SrFeAl2 [P21/m] by r²SCAN -> formation energy -0.1 eV/atom